[GFN1-xTB (tight binding)] monoclinic Ge3Si7 [Cm, no. 8], uniaxial strain ∥ [010]: -1.6%: strain energy = 2.185 meV/atom, axial stress under uniaxial loading (tensile positive) = -1.940 GPa
[r2SCAN] kesterite-type Cu2ZnSnS4, (001) in-plane biaxial strain of -0.8%: strain energy = 0.764 meV/atom, mean in-plane stress σ_∥ (positive = tensile) = -0.704 GPa
[PBEsol] tetragonal PdAu2Ag2Sb [P-4m2, no. 115], strained +4.5% in shear between [110] and [001]: density of electronic states g(E) within roughly 0.2 eV on either side of the Fermi level = 0.415 states/eV per atom
[vdW-DF] Ir4Cd [R-3m], +0.75% biaxial strain in the (0001) plane: atomic volume = 16.1 Å³ per atom
[PBEsol] GeSiN2O [Cm], -1.2% biaxial strain in the (001) plane: strain energy = 3.241 meV/atom, mean in-plane stress σ_∥ (positive = tensile) = -3.313 GPa
[LDA] Sb2TiGaO6 [I4/m], at 12 GPa: atomic volume = 10.6 Å³ per atom
[PBE+D3(BJ)] monoclinic In2Ga4P5As [Cm, no. 8], uniaxial strain ∥ [100]: -3.6%: computed band gap = 0.76 eV
[Stillinger-Weber (force field)] zinc-blende CdS [F-43m], +3% biaxial strain in the (111) plane, other dimensions held: strain energy = 20.36 meV/atom, mean in-plane stress σ_∥ (positive = tensile) = 4.151 GPa
[LDA] cubic CrMn2Sn [Fm-3m, no. 225] (remark: doubtful): density of electronic states g(E) within roughly 0.2 eV on either side of the Fermi level = 1.252 states/eV per atom, ⟨v_F⟩ = 1.580 10⁵ m/s, maximum spin magnetic moment on a single atom = 1.765 Bohr magnetons
[PBEsol] hexagonal HfRuN2 [P-6m2, no. 187]: density of electronic states g(E) within roughly 0.2 eV on either side of the Fermi level = 0.719 states/eV per atom, ⟨v_F⟩ = 2.669 10⁵ m/s
[PBEsol] orthorhombic W2MoS9 [Cmmm, no. 65], at p = 2 GPa: atomic volume = 26.6 Å³ per atom
[PBE] cubic V2Co9Ni12C6 [Fm-3m, no. 225]: cell parameter a = 10.30 angstrom